Simulation summary

## monoclinic ZrO2 [P21/c], Ga on Zr's site next to Nb on Zr's site, charge +1, spin 1/2, about C1 symmetry, nucleus: Zr with 7 O at 2.04 to 2.31 Å, 2.31 Å from the atom with the most spin
r2SCAN on HSE06 geometries results
remark: a lower, rearranged state exists; the isotropic part lacks core polarization; in a test radical the isotropic part was over 25% off the all-electron value
Zr-91 spin-dipolar hyperfine constant A_dip (A∥ = A_iso + 2A_dip): 0.59 MHz

## hafnium zirconium oxide (HfZrO4) [#7], complex of aluminum incorporated on the hafnium sublattice and nitrogen incorporated on the oxygen sublattice, polar orthorhombic phase, Hf and Zr in alternate (001) planes, charge +3, spin 1/2, on the O site with 2 Hf and 1 Zr at a mean 2.11 Å, about C1 symmetry, nucleus: Zr with 7 O at 2.05 to 2.32 Å, 3.11 Å from the atom with the most spin
r2SCAN on HSE06 geometries results
remark: the isotropic part lacks core polarization; in a test radical the isotropic part was over 25% off the all-electron value
Zr-91 spin-dipolar hyperfine constant A_dip (A∥ = A_iso + 2A_dip): -3.30 MHz